| compound | symmetry | case | functional | remark | transverse orbital magnetoresistance ratio averaged over three axes for field times mean free path of 100 T nm [%] | transverse orbital magnetoresistance ratio averaged over three axes for field times mean free path of 1000 T nm [%] | relative resistivity change from orbital motion in a longitudinal magnetic field, averaged over three axes at Bℓ = 100 T nm [%] | relative resistivity change from orbital motion in a longitudinal magnetic field, averaged over three axes at Bℓ = 1000 T nm [%] |
|---|---|---|---|---|---|---|---|---|
| IrLa₄Mg | F4̄3m, No. 216 | r2SCAN-optimized geometry | r2SCAN + spin-orbit coupling + Boltzmann transport with a constant mean free path | not checked against measurements | 3.4 | 92 | 1.2 | 14 |
| La₅Pb₃Ru | P6₃/mcm, No. 193 | r2SCAN-optimized geometry | LAK + Boltzmann transport with a constant mean free path | not checked against measurements | 4.3 | 110 | 2.4 | 40 |
| Ge₂PbSr₂ | Cmmm, No. 65 | geometry optimized at the r²SCAN level, axis convention a < c < b | r2SCAN + spin-orbit coupling + Boltzmann transport with a constant mean free path | not checked against measurements | 1.4 | 41 | 0.19 | 5.6 |
| LiRh₂Si₂ | P4/mbm, No. 127 | r2SCAN-optimized geometry | HSE06 + Boltzmann transport with a constant mean free path | not checked against measurements | 1.8 | 38 | 0.85 | 17 |
| rock-salt tin antimonide | - | r2SCAN-optimized geometry | r2SCAN + spin-orbit coupling + Boltzmann transport with a constant mean free path | not checked against measurements; without dispersion, so weakly bound layers or chains may lie too far apart | 0.88 | 17 | 0.14 | 4.6 |
| Sc3Ni2Si3 | Cmcm | r2SCAN structure, axes a < b < c | r2SCAN + Boltzmann transport with a constant mean free path | not checked against measurements | 0.71 | 21 | 0.19 | 4.5 |
| HfSiV | P4/nmm, No. 129 | r2SCAN-optimized geometry | LAK + Boltzmann transport with a constant mean free path | not checked against measurements | 1.0 | 26 | 0.23 | 5.9 |
| LuSn₂ | Cmcm, No. 63 | structure optimized with r2SCAN, axes chosen so that b > a > c | r2SCAN + Boltzmann transport with a constant mean free path | not checked against measurements | 2.0 | 48 | 1.1 | 23 |